Simulation summary

* CaS2O6 [R3]: r²SCAN+rVV10 electrons per atom (filled shells, S 3p) 1.7, band centre from the valence band top (filled shells, S 3p) -6.49 eV, electrons per atom (filled shells, O 2p) 4.9, band centre from the valence band top (filled shells, O 2p) -2.89 eV